DFT results

LaNi$_3$Pt$_2$ [P6/mmm] / GGA-PBEsol / longitudinal speed of sound in a polycrystal 4.623 km/s / transverse speed of sound in a polycrystal 2.381 km/s / elastic Debye temperature 316.6 K